First-principles data

* fluorinated bixbyite-type Y$_{2}$O$_{3}$(111) with 3.1 F atoms/nm² in bridge sites, surface Y atom (bonded to 4 O and 2 F, and to Cl of the adsorbate; 0.9 Å below the adsorbate-free surface's top heavy atom) beside reacted SiMe3Cl (split into C3H9Si (on O) and Cl (on Y)), surface coverage 0.52 nm⁻²: r2SCAN ΔSCF on r2SCAN+rVV10 geometries (remark: its lab check passed, but had no case like this; other products may be lower; less sure for a transition metal in a compound) E$_{B}$(Y 3d5/2) − E$_{B}$(substrate Y 3d5/2) 0.72 eV, initial-state contribution to the substrate-referenced yttrium 3d5/2 binding-energy shift 0.65 eV, relaxation contribution to the Y 3d5/2 chemical shift with respect to the substrate peak 0.07 eV